Simulation summary

clean W(110) surface, reaction AlMe2(OiPr) → AlC4H10O* + CH3* (AlMe2(OiPr) = isopropoxodimethylaluminium) at a full inhibitor layer of butanethiol (bound by BuSH → C4H9* + S* + ½ H2; 2.7 per nm²), less one molecule per cell,, 1.48 nm² supercell by r2SCAN+rVV10 → reacting Al-C distance at the transition state 2.39 Å, reacting Al-W distance at the transition state 2.71 Å, reacting C-W distance at the transition state 3.79 Å